Calculations on CaMgC4 (Cm) with PBEsol+D3 yield a calculated band gap of 1.98 eV.
With GGA-PBE, we obtain for titanium nitride a calculated band gap of 0.00 eV. In experiments on TiN (Fm-3m), the band gap is 0 eV (rock-salt (B1), a metal, no gap).
With DFT-LDA, we obtain for the (11-20) surface plane of Al2 As1 P1 (R3m, rhombohedral) (7.9 Å thick) a calculated band gap of 1.21 eV.
With AM05, we obtain for Co1 Ni1 Si2 (P2_1, monoclinic) a calculated band gap of 0.00 eV.